interstitial H near the a-HfO2/a-SiO2 interface, 0.4 Å into the amorphous SiO2 from interface 2, bonded to 1 O at charge +1, bonded to 1 Si at charge -1, Fermi level at the VBM of amorphous HfO2, against H2 molecules | HISS (remark: one site in one model; the H stays a proton, with its electrons on the stack's own atoms; not checked against measurements) | ΔEf, charge state 0: 1.85 eV
gaseous Sb(SiMe3)2⁻, singlet, anion of: bis(trimethylsilyl)antimony | ωB97X-D3(BJ) | vibrational zero-point energy: 6.082 eV
V_O–F complex near the a-HfO2/a-InGa3Zn2O8 interface, 2.0 Å into the amorphous HfO2 from interface 1 | HISS (remark: one site in one model; shallow levels aren't counted) | q for E_VBM ≤ EF ≤ E_CBM in a-InGa3Zn2O8: 1 e
the reaction PF2O* → PF2* + O* on Pt(111) | harmonic transition-state theory on RPBE//rev-vdW-DF2 | log10 k_fwd (s⁻¹) at 200 °C: -10.7 | log10 k_fwd (s⁻¹) at 300 °C: -6.6 | log10 k_fwd (s⁻¹) at 400 °C: -3.8 | log10 of the reverse rate constant in s⁻¹ at 300 °C, per site at unit coverages: 1.9
monoclinic HfO2, interstitial Li, charge +1 | r2SCAN | atoms-in-molecules (AIM) charge of one oxygen atom 1.8 Å from the defect's center: -1.34 e | atoms-in-molecules (AIM) charge of one oxygen atom 1.9 Å from the defect's center: -1.35 e | partial charge q from Bader analysis of one O atom 2.1 Å away from the defect center, the lower in signed value of 2 types there: -1.39 e | Bader charge of one O atom 2.1 Å from the defect center (higher value of the 2 types at that distance): -1.33 e | atoms-in-molecules (AIM) charge of one oxygen atom 2.2 Å from the defect's center: -1.33 e | atoms-in-molecules (AIM) charge of one hafnium atom 2.4 Å from the defect's center: 2.60 e
CH3I adsorbed on Ni-terminated δ-Ni2Si(100) (axes b < a < c) | RPBE//rev-vdW-DF2 (remark: the same calculation in rev-vdW-DF2 missed its lab check on binding energies) | harmonic free energy of adsorption at 10 Pa and 200 °C: 0.73 eV | harmonic free energy of adsorption at 10 Pa and 300 °C: 0.96 eV | harmonic free energy of adsorption at 10 Pa and 400 °C: 1.19 eV
In-Ga-Zn oxide (amorphous, 1:1:2 metal atomic ratio), Zn atom (bonded to 4 O; 3.67 Å from the defect) at an O vacancy (charge 0; the missing O was bonded to 1 In and 3 Zn; nearest metals In at 1.6 Å, Zn at 1.8 Å, Zn at 2.3 Å, Zn at 2.4 Å and Ga at 3.6 Å) | r2SCAN (remark: not checked against measurements; a learned potential made the glass; with the core hole its sign may differ) | initial-state Zn 1s core-level binding energy shift relative to the Zn average in the defect-free film: -0.17 eV | defect-induced initial-state shift in the Zn 1s binding energy of the same atom: 0.03 eV
B4 ZnO, K substituting for Zn | r²SCAN with HSE06 band edges (remark: a further charge may be stable; this method missed its lab check) | maximum stable charge state: 0.00 e | lowest value of q among the stable charge states: -1 e
the gas-phase reaction GaH3(NH2Me) → GaH3 + MeNH2 | a collision-limit estimate on ωB97M-V//PBE0-D3(BJ) (remark: not checked against measurements) | upper limit of log10 k∞ (k∞ in s⁻¹) at 200 °C: 6.6 | upper limit of log10 k∞ (k∞ in s⁻¹) at 300 °C: 8.4 | upper limit of log10 k∞ (k∞ in s⁻¹) at 400 °C: 9.6
three-step Rh(EtCp)(chd)/CH3CH2I/H2 thermal ALD process for Rh on Rh(111), doses: 10 Pa for 2 s then 100 Pa for 10 s then 100 Pa for 10 s, with 5 s purges, chd: 1,3-cyclohexadiene | a mean-field microkinetic model on rev-vdW-DF2 (worse than guessing on published processes) (remark: this model missed its lab check; the model has no sink for the precursor's carbon, so any that stays limits growth; no growth of Rh; that may be false, as this functional puts deposition too far uphill) | net growth per cycle (GPC) of Rh at 100 °C: 0.00 atoms/nm²
NbCl5(NH3) → NbCl5 + NH3 (gas phase) | PBE0-D3(BJ)//ωB97X-D3(BJ) (remark: not checked against measurements) | BDE(0 K): 1.07 eV
gas-phase reaction Fe(C2H4)(CO)4 → Fe(CO)4 + C2H4 | ωB97M(2)//PBE0-D3(BJ) (remark: this method missed its lab check; far from the other functionals; a ground state's spin is unsure) | DH_298 (bond dissociation enthalpy): 220.6 kJ mol⁻¹